DFT results

r2SCAN gives an O atom (bonded to 3 Ga; to 4 Ga without the defect; 3.40 Å from the defect) at interstitial H (charge -1; as a hydroxyl; nearest metals Ga at 2.3 Å, Ga at 2.8 Å, Ga at 2.8 Å, Ga at 2.8 Å and Ga at 3.2 Å) in amorphous In-Ga mixed oxide with a molar In-to-Ga ratio of 1:5 (remark: not checked against measurements; a learned potential made the glass; the structure isn't a minimum in HSE06; metals trap two of the electrons, and in HSE06 such forms are almost never as stable as charge +1; without the cell's charged background, about 0.2 eV higher per unit of positive charge; with the core hole its sign may differ) an initial-state contribution to the O 1s binding energy shift from the average over O atoms in the defect-free film of -0.39 eV and an initial-state O 1s core-level shift (CLS) from the same atom's binding energy in the pristine structure of -0.32 eV.

HSE06 on r²SCAN geometries predicts that an O atom (bonded to 2 In and 2 Zn; 2.60 Å from the defect) at an O vacancy (charge +2; the missing O was bonded to 2 In and 2 Zn; nearest metals Zn at 2.2 Å, In at 2.5 Å, In at 2.6 Å, Zn at 2.7 Å and Zn at 3.1 Å) in amorphous In-Zn mixed oxide with a molar In-to-Zn ratio of 1:2 (remark: such values missed their lab check; a learned potential made the glass) has a nuclear quadrupole coupling constant C_Q of ¹⁷O of -2.69 MHz.

r²SCAN molecular dynamics gives one impact of a neutral 25 eV Kr atom on Mo(110)(2×1)-O at half-monolayer coverage, threefold-hollow sites (incident along the normal, on a line that passes 0.97 Å from Mo 0.1 Å below the top and 1.70 Å from Mo at the top, slab at 0 K, depths below the host's highest atom, negative above it) (remark: one trajectory, not a mean) a projectile depth d(t = 54.9 fs) of -0.96 Å, a projectile depth d(t = 87.9 fs) of -1.27 Å, a projectile depth d(t = 114.9 fs) of -1.83 Å, a projectile depth d(t = 141.9 fs) of -2.45 Å, a projectile depth d(t = 189.9 fs) of -3.61 Å and a projectile depth d(t = 213.9 fs) of -4.19 Å.

RPBE on r²SCAN+rVV10 geometries gives a shorted capacitor of wurtzite Al0.67Sc0.33N (0001) between Pt(111) electrodes (8 cation planes thick, ordered alloy with zigzag chains of the rarer cation, fcc Pt strained to fit the film, abrupt single-domain model, with Al in place of the metal of the electrode's first plane at its top interface, polarized toward the top interface) (remark: not checked against measurements; an electrode reconstructed) an out-of-plane internal field E_int in the film (positive if parallel to the polarization) of -2.0 MV/cm.

HSE06 ΔSCF on r²SCAN geometries predicts that an O atom (neighbours Ga at 1.94 Å (which has 6 O), In at 2.19 Å (5 O), In at 2.22 Å (6 O), In at 2.27 Å (6 O); 2.46 Å from the defect) at interstitial H (charge -1; as H on metal; nearest metals In at 1.7 Å, In at 2.3 Å, Ga at 3.0 Å, In at 3.1 Å and Ga at 3.1 Å) in amorphous In-Ga mixed oxide with a molar In-to-Ga ratio of 1:2 (remark: not checked against measurements; a learned potential made the glass; usually not the lowest form at this charge; without the cell's charged background, about 0.2 eV higher per unit of positive charge) has a XPS chemical shift ΔEb of the O 1s level relative to its mean in the defect-free film of -0.88 eV.

r2SCAN predicts that substitutional Ge_(1−x)Be_x (Fd-3m, x = 3.12%, [Be] = 1.4×10²¹ cm⁻³) (periodic neutral impurities, r2SCAN lattice of the undoped host, spin-orbit coupling neglected, conduction band minimum taken at the L point) (remark: the same calculation in HSE06 missed its lab check; the band edge that is followed isn't the host's outermost in this method) has a calculated change in Eg on adding as many holes to the undoped host in jellium of 0.030 eV.

r²SCAN+rVV10 gives the etch step (*N)SiF3 + H(g) → *NH + SiF3(g) (H• breaking the last Si-N back bond, from the N side; once the site has reacted with 2 HF) on (0001)-oriented β-Si3N4 capped with F and NH at respective areal densities of 6.0 and 6.0 per nm² (1.50 nm² surface cell) a ZPE(separated products) − ZPE(separated reactants) of 0.23 eV.

ωB97X-D3(BJ) predicts that an intermediate of the proton-transfer (protolysis) reaction Ta(OH)3I2 + H2O → Ta(OH)4I + HI in the gas phase (on the singlet surface, old H-O bond retained and new Ta-O bond formed, other reacting bonds absent) has an entropy with respect to the infinitely separated reactants (298 K, 1 bar) of -151.5 J/(mol K) and an overall charge on the first reactant's atoms by Hirshfeld (stockholder) partitioning of -0.13 e.

rev-vdW-DF2 gives the reaction Ir(Me-amd)(CO)* → Ir(Me-amd)* + CO* on Si-terminated IrSi(011) (axes b < a < c) precovered with 15.3 Si per nm² (1.57 nm² cell, Me-amd: N,N'-dimethylacetamidinate) (remark: this method missed its lab check on clean surfaces' barriers; the surface itself rearranges; the layer rearranges into a higher form than its reference, and a lower one may exist; the layer is metastable) an Ea,rev (from separately adsorbed products) of 0.97 eV.

r²SCAN+rVV10 gives the ligand transfer F* + AlCl(CH3)2 → CH3* + AlFCl(CH3), which hands CH3 to the added Zn atom (originally bonded to 5 F) on (110) surface of ZnF2 with one extra ZnF2 unit (1.65 nm² surface cell) (remark: not checked against measurements; a surface atom is also pulled from its site) a reaction energy from the separated reactants to the separated products of -0.60 eV, an energy of the adsorbed products relative to the separated reactants, before desorption of -2.76 eV and a desorption energy of the gaseous reaction product of 2.17 eV.

rev-vdW-DF2 gives an ordered monolayer of the phosphonic acid C12H24F3O3P (R-PO(OH)2 → RPO3H* + H*, R = 12,12,12-trifluorododecyl, H* on a surface anion) on uncoated GaN(10-10) substrate (packing density 3.04 molecules/nm², 1 per supercell) (remark: this kind of calculation missed its lab check; such changes were mostly too negative; protons moved, so the layer isn't quite the equation's product) a change in work function after coating, taken as the vacuum-level step with band bending neglected of 1.11 eV.

optB88-vdW//rev-vdW-DF2 gives the reaction of one Ti(C6H6)2, one SiCl4 and 2 H2, all in the gas phase, to give one solid TiSi plus 2 gaseous C6H6 and 4 gaseous HCl (remark: this method missed its lab check, putting depositions too far uphill) an electronic contribution to the reaction energy of 1.71 eV, a ΔG_rxn (200 °C, each gas at 1 bar) of 0.30 eV, a ΔG_rxn (300 °C, each gas at 1 bar) of 0.00 eV and a ΔG_rxn (400 °C, each gas at 1 bar) of -0.30 eV.

vdW-DF2 gives Zr(NMe2)4 adsorbed on bare Ti(0001) (coverage 0.84 per nm², intact) (remark: the same calculation in r2SCAN+rVV10 missed its lab check; may include a change of the slab's magnetic state; at best metastable, as a reacted form is lower in r2SCAN+rVV10) an Ead (negative values indicate attraction to the surface) of -2.54 eV.

PBEsol on rescaled r²SCAN geometries gives a suspended (110)-oriented film, 0.62 nm in thickness, of cubic ScAl2 [Fd-3m] (5-atomic-layer slab, Al termination on both surfaces, 300 K, current ∥ [001]) (remark: not checked against measurements; functionals differ widely on its moments) a Sharvin conductance per unit width with EF shifted by -0.2 eV of 4.42 G₀/nm, a Sharvin conductance per unit width with EF shifted by -0.1 eV of 5.57 G₀/nm, a Sharvin conductance per unit width with EF shifted by +0.1 eV of 3.58 G₀/nm and a Sharvin conductance per unit width with EF shifted by +0.2 eV of 4.28 G₀/nm.

r²SCAN+rVV10//rev-vdW-DF2 gives the dissociation of adsorbed Ni(CH2CHCH2)2 into adsorbed Ni(CH2CHCH2)(CH2CHCH) and H on Al/Ni-terminated NiAl(110) at a preadsorbed Ni coverage of 22.4 nm⁻² (surface cell area 0.94 nm²) (remark: the same calculation in rev-vdW-DF2 missed its lab check on clean surfaces' barriers; the surface itself rearranges; may include the slab's own magnetism) an energy of the activated complex relative to the reactant in the gas phase of -2.60 eV.

LAK on r²SCAN geometries gives an In atom (bonded to 5 O; to 6 O without the defect; 2.48 Å from the defect) at an O vacancy (charge +2; the missing O was bonded to 3 In; nearest metals In at 2.4 Å, In at 2.5 Å, Zn at 2.8 Å, In at 3.2 Å and In at 3.4 Å) in amorphous In-Zn mixed oxide with a molar In-to-Zn ratio of 2:1 (remark: such values missed their lab check, which had only other elements; a learned potential made the glass) a ¹¹⁵In nuclear quadrupole coupling constant (C_Q) of -175 MHz.